Computed values

Crystal	Theory	Hirshfeld charge of W in the first reactant [e]	r(H-Br) for the reacting bond of reactant 2 [Å]	Mayer bond order of the reacting H-Br bond in the second reactant
addition reaction WO2Cl2 + HBr → WO(OH)BrCl2 in the gas phase	ωB97X-D3(BJ)	0.78	1.42	0.99